DFT results

| formula | system | method | remark | Ba 3d BE shift referenced to the barium-on-hafnium defect with charge -2 [eV] | Ba 3d initial-state CLS vs. Ba_Hf (q = -2) [eV] | final-state screening term in ΔEB(Ba 3d) relative to Ba_Hf(q = -2) [eV] |
|---|---|---|---|---|---|---|
| monoclinic hafnium oxide | Ba_Hf-N_O, charge +3, on the O site with 3 Hf at 2.04 to 2.14 Å, atom: Ba with 9 O at 2.31 to 3.19 Å and 1 N at 2.82 Å, part of the defect | r2SCAN ΔSCF | such values missed their lab check, which had only other elements | 3.15 | 3.24 | -0.09 |